Relaxed structures from a DFT study of atomic I adsorbed on Co/Si-terminated CoSi2(110)

They can include metastable forms and reference structures, such as a clean host or a free molecule. Learned potentials proposed many of the starting structures, and made any amorphous part.

A slab (Co30ISi60), relaxed in rev-vdW-DF2 with the first 54 atoms held:
91
Lattice="11.3475 0 0 -3.7825 10.6985 0 0 0 22.5" pbc="T T F"
Co 0 0 6
Si 6.935 0.446 6
Si 9.456 1.337 6
Co 5.043 1.783 6
Si 0.63 2.229 6
Si 3.152 3.12 6
Co -1.261 3.566 6
Si 5.674 4.012 6
Si 8.195 4.904 6
Co 3.783 5.349 6
Si -0.63 5.795 6
Si 1.891 6.687 6
Co -2.522 7.132 6
Si 4.413 7.578 6
Si 6.935 8.47 6
Co 2.522 8.915 6
Si -1.891 9.361 6
Si 0.63 10.253 6
Si 1.261 0.446 7.891
Co 8.195 0.892 7.891
Si 3.783 1.337 7.891
Si 6.304 2.229 7.891
Co 1.891 2.675 7.891
Si 8.826 3.12 7.891
Si 0 4.012 7.891
Co 6.935 4.458 7.891
Si 2.522 4.904 7.891
Si 5.043 5.795 7.891
Co 0.63 6.241 7.891
Si 7.565 6.687 7.891
Si -1.261 7.578 7.891
Co 5.674 8.024 7.891
Si 1.261 8.47 7.891
Si 3.782 9.361 7.891
Co -0.63 9.807 7.891
Si 6.304 10.253 7.891
Co 0 0 9.783
Si 6.935 0.446 9.783
Si 9.456 1.337 9.783
Co 5.043 1.783 9.783
Si 0.63 2.229 9.783
Si 3.152 3.12 9.783
Co -1.261 3.566 9.783
Si 5.674 4.012 9.783
Si 8.195 4.904 9.783
Co 3.783 5.349 9.783
Si -0.63 5.795 9.783
Si 1.891 6.687 9.783
Co -2.522 7.132 9.783
Si 4.413 7.578 9.783
Si 6.935 8.47 9.783
Co 2.522 8.915 9.783
Si -1.891 9.361 9.783
Si 0.63 10.253 9.783
Co 1.877 2.676 11.601
Co 0.637 6.245 11.614
Co -0.611 9.799 11.619
Si 1.279 0.441 11.681
Co 8.186 0.891 11.743
Si 3.772 1.336 11.681
Si 6.284 2.265 11.663
Si 8.844 3.135 11.694
Si -0.004 4.022 11.693
Co 6.949 4.472 11.656
Si 2.523 4.902 11.691
Si 5.042 5.767 11.671
Si 7.592 6.695 11.703
Si -1.254 7.578 11.696
Co 5.672 8.036 11.714
Si 1.289 8.469 11.724
Si 3.766 9.361 11.685
Si 6.327 10.263 11.697
Si 4.342 7.468 13.442
Si 6.798 0.466 13.482
Si 9.582 1.385 13.468
Co 5.003 1.804 13.535
Si 3.08 3.093 13.536
Si 5.662 4.002 13.523
Si 8.223 4.913 13.519
Si 7.048 8.499 13.485
Co 0.063 0.017 13.555
Si 0.696 2.268 13.566
Co -1.235 3.598 13.572
Co 3.777 5.308 13.562
Si -0.549 5.829 13.565
Si 1.839 6.639 13.572
Co -2.477 7.133 13.576
Co 2.552 8.868 13.601
Si -1.804 9.377 13.572
Si 0.588 10.246 13.576
I 3.792 9.864 15.722

A slab (Co30ISi60), relaxed in rev-vdW-DF2 with the first 54 atoms held:
91
Lattice="11.3475 0 0 -3.7825 10.6985 0 0 0 22.5" pbc="T T F"
Co 0 0 6
Si 6.935 0.446 6
Si 9.456 1.337 6
Co 5.043 1.783 6
Si 0.63 2.229 6
Si 3.152 3.12 6
Co -1.261 3.566 6
Si 5.674 4.012 6
Si 8.195 4.904 6
Co 3.783 5.349 6
Si -0.63 5.795 6
Si 1.891 6.687 6
Co -2.522 7.132 6
Si 4.413 7.578 6
Si 6.935 8.47 6
Co 2.522 8.915 6
Si -1.891 9.361 6
Si 0.63 10.253 6
Si 1.261 0.446 7.891
Co 8.195 0.892 7.891
Si 3.783 1.337 7.891
Si 6.304 2.229 7.891
Co 1.891 2.675 7.891
Si 8.826 3.12 7.891
Si 0 4.012 7.891
Co 6.935 4.458 7.891
Si 2.522 4.904 7.891
Si 5.043 5.795 7.891
Co 0.63 6.241 7.891
Si 7.565 6.687 7.891
Si -1.261 7.578 7.891
Co 5.674 8.024 7.891
Si 1.261 8.47 7.891
Si 3.782 9.361 7.891
Co -0.63 9.807 7.891
Si 6.304 10.253 7.891
Co 0 0 9.783
Si 6.935 0.446 9.783
Si 9.456 1.337 9.783
Co 5.043 1.783 9.783
Si 0.63 2.229 9.783
Si 3.152 3.12 9.783
Co -1.261 3.566 9.783
Si 5.674 4.012 9.783
Si 8.195 4.904 9.783
Co 3.783 5.349 9.783
Si -0.63 5.795 9.783
Si 1.891 6.687 9.783
Co -2.522 7.132 9.783
Si 4.413 7.578 9.783
Si 6.935 8.47 9.783
Co 2.522 8.915 9.783
Si -1.891 9.361 9.783
Si 0.63 10.253 9.783
Co 8.182 0.893 11.602
Co 6.94 4.462 11.613
Co 5.694 8.015 11.618
Si 1.241 0.48 11.662
Si 3.8 1.351 11.693
Si 6.3 2.239 11.693
Co 1.904 2.689 11.659
Si 8.826 3.12 11.691
Si -0.003 3.987 11.671
Si 2.547 4.913 11.701
Si 5.05 5.795 11.696
Co 0.629 6.255 11.711
Si 7.594 6.685 11.726
Si -1.279 7.576 11.687
Si 1.285 8.48 11.698
Si 3.802 9.356 11.68
Co -0.64 9.805 11.743
Si 6.293 10.249 11.679
Si -0.695 5.687 13.443
Co 11.306 0.016 13.532
Si 9.389 1.312 13.534
Si 0.607 2.214 13.518
Si 3.186 3.131 13.515
Si 2 6.715 13.487
Si -2.028 9.377 13.48
Si 0.758 10.3 13.468
Si 7.002 0.483 13.566
Co 5.07 1.812 13.571
Co 10.078 3.53 13.562
Si 5.751 4.045 13.563
Si 8.139 4.857 13.572
Co 3.824 5.351 13.575
Co -2.49 7.081 13.607
Si 4.501 7.594 13.571
Si 6.891 8.458 13.578
Co 2.586 8.932 13.554
I -1.256 8.097 15.726

A slab (Co30ISi60), relaxed in rev-vdW-DF2 with the first 54 atoms held:
91
Lattice="11.3475 0 0 -3.7825 10.6985 0 0 0 22.5" pbc="T T F"
Co 0 0 6
Si 6.935 0.446 6
Si 9.456 1.337 6
Co 5.043 1.783 6
Si 0.63 2.229 6
Si 3.152 3.12 6
Co -1.261 3.566 6
Si 5.674 4.012 6
Si 8.195 4.904 6
Co 3.783 5.349 6
Si -0.63 5.795 6
Si 1.891 6.687 6
Co -2.522 7.132 6
Si 4.413 7.578 6
Si 6.935 8.47 6
Co 2.522 8.915 6
Si -1.891 9.361 6
Si 0.63 10.253 6
Si 1.261 0.446 7.891
Co 8.195 0.892 7.891
Si 3.783 1.337 7.891
Si 6.304 2.229 7.891
Co 1.891 2.675 7.891
Si 8.826 3.12 7.891
Si 0 4.012 7.891
Co 6.935 4.458 7.891
Si 2.522 4.904 7.891
Si 5.043 5.795 7.891
Co 0.63 6.241 7.891
Si 7.565 6.687 7.891
Si -1.261 7.578 7.891
Co 5.674 8.024 7.891
Si 1.261 8.47 7.891
Si 3.782 9.361 7.891
Co -0.63 9.807 7.891
Si 6.304 10.253 7.891
Co 0 0 9.783
Si 6.935 0.446 9.783
Si 9.456 1.337 9.783
Co 5.043 1.783 9.783
Si 0.63 2.229 9.783
Si 3.152 3.12 9.783
Co -1.261 3.566 9.783
Si 5.674 4.012 9.783
Si 8.195 4.904 9.783
Co 3.783 5.349 9.783
Si -0.63 5.795 9.783
Si 1.891 6.687 9.783
Co -2.522 7.132 9.783
Si 4.413 7.578 9.783
Si 6.935 8.47 9.783
Co 2.522 8.915 9.783
Si -1.891 9.361 9.783
Si 0.63 10.253 9.783
Co 1.883 2.68 11.62
Co 6.932 4.466 11.648
Co 0.63 6.241 11.614
Co 5.676 8.016 11.647
Co -0.622 9.802 11.62
Si 1.272 0.45 11.679
Co 8.195 0.892 11.733
Si 3.772 1.333 11.679
Si 6.291 2.24 11.694
Si 8.827 3.133 11.692
Si 0.003 4.016 11.68
Si 2.529 4.907 11.699
Si 5.026 5.789 11.703
Si 7.582 6.694 11.702
Si -1.268 7.574 11.699
Si 1.258 8.466 11.681
Si 3.781 9.349 11.692
Si 6.317 10.241 11.695
Si 6.822 0.408 13.495
Si 9.569 1.375 13.495
Co 4.982 1.793 13.532
Co -1.225 3.608 13.53
Si 5.649 4.009 13.515
Si 8.219 4.913 13.513
Si 4.391 7.57 13.514
Si 6.958 8.473 13.515
Co 2.487 8.874 13.531
Co -3.721 10.688 13.532
Si 0.676 2.248 13.591
Si 3.081 3.117 13.557
Co 3.768 5.343 13.581
Si -0.579 5.836 13.56
Si 1.839 6.646 13.56
Co -2.508 7.139 13.581
Si -1.819 9.365 13.557
Si 0.585 10.233 13.591
I 8.202 0.895 15.849
